Simulation summary

When antisite selenium on the arsenic sublattice (Se(As)) in In₄CdAs₄Se (R3m, #160) (3a site, fractional coordinates 0, 0, 0.05, growth limit where the defect forms most readily) is calculated with r²SCAN+rVV10 with HSE06 band edges (remark: Its formation energy is below zero at every Fermi level, so either the crystal takes up this defect in bulk, or a competing phase that would limit it isn't listed), the defect formation energy at mid-gap is -0.49 eV.

We ran r²SCAN+rVV10 with HSE06 band edges on chlorine incorporated on the oxygen sublattice (Cl(O)) in Te₂SO₇ (Pmn2₁, #31) (4b (0.24 0.91 0.87), allowed μi giving the lowest defect E_form) and found that its defect formation energy at mid-gap is 1.41 eV.

When a silver self-interstitial (Agᵢ) in AgKO (I4/mmm, #139) (in the growth environment that most promotes this defect) is calculated with r²SCAN with HSE06 band edges, the defect formation energy at mid-gap is 1.46 eV.

We ran r²SCAN+rVV10 with HSE06 band edges on a zinc vacancy defect (Vac(Zn)) in ZnHgSe₂ (I4̄2d, #122) (in the growth environment that most promotes this defect) and found that its defect formation energy at mid-gap is 1.23 eV.

When a silver vacancy defect (Vac(Ag)) in Ag₂SO₃ (silver sulfite) (P2₁/c, #14) (4e site at (0.07, 0.02, 0.2), most favorable growth conditions for the defect) is calculated with r²SCAN with HSE06 band edges (remark: further charges may be stable), the defect formation energy at mid-gap is -0.19 eV.

When Sn on Bi's site in AgBi3O2(PO4)2 (P1) (site 1a at 0.18 0.59 0.07, in equilibrium with the phases into which the crystal would decompose) is calculated with r²SCAN with HSE06 band edges, the defect formation energy at mid-gap is 2.01 eV.

We ran r²SCAN+rVV10 with HSE06 band edges on a calcium vacancy defect (Vac(Ca)) in CaBa₂Te₃ (P3̄m1, #164) (in the growth environment that most promotes this defect) and found that its defect formation energy at mid-gap is 1.38 eV.

When Ge on Sb's site in Ba2GeSb4S10 (P42/mbc) (site 8h at 0.13 0.41 0, in the growth that favours it most) is calculated with r²SCAN+rVV10 with HSE06 band edges, the defect formation energy at mid-gap is 0.40 eV.

When a magnesium self-interstitial (Mgᵢ) in Mg₂SeS (P3m1, #156) (in the growth environment that most promotes this defect) is calculated with r²SCAN with HSE06 band edges (remark: further charges may be stable), the defect formation energy at mid-gap is 0.28 eV.

When Mg on Ga's site in Ga5As3Se3 (Pmm2) (site 2g at 0 0.34 0.01, in the growth that favours it most) is calculated with r²SCAN+rVV10 with HSE06 band edges (remark: further charges may be stable), the defect formation energy at mid-gap is 0.68 eV.

When nitrogen incorporated on the sulfur sublattice (N(S)) in Cd₄SeS₃ (Pmn2₁, #31) (2a site, fractional coordinates 0, 0.83, 0.11, growth limit where the defect forms most readily) is calculated with r²SCAN+rVV10 with HSE06 band edges, the defect formation energy at mid-gap is 2.96 eV.

We ran r²SCAN with HSE06 band edges on a sulfur self-interstitial (Sᵢ) in zinc-blende ZnS (in the growth environment that most promotes this defect) and found that its defect formation energy at mid-gap is 2.52 eV.